Simulation summary

Crystal & System & Functional & Remark & ΔE_mix vs. isostructural 2D InCl and 2D InBr [meV per atom] \\
\hline
In2BrCl & atomically thin sheet & DFT (PBEsol) & doubtful: the cell and its end members may not have kept one structure & 7.851 \\